| Compound | Space group | System | Functional | Remark | Result |
|---|---|---|---|---|---|
| zirconium(III) nitride | Fm-3m | bromine trapped by the zirconium vacancy, 6 N and 4 Zr around the bromine atom | r²SCAN+rVV10 on rescaled r²SCAN geometries | not checked against measurements; the small cell strains the interstitial, raising its energy | Eb of interstitial Br to the vacancy (no ZPE, Eb > 0 for attraction) 4.73 eV; Eb(Br–vacancy) for interstitial Br (positive = bound, incl. r²SCAN ZPE) 4.74 eV |
| clean anatase TiO2(101) | - | F atom (bonded to C, and to Ti of the surface) of intact adsorbed CHF3, adsorbate coverage of 0.86 per nm² | HSE06 ΔSCF on r²SCAN+rVV10 geometries | not checked against measurements | F 1s core-level shift (CLS) from the line of F bound to C in gas-phase CHF3 -1.14 eV |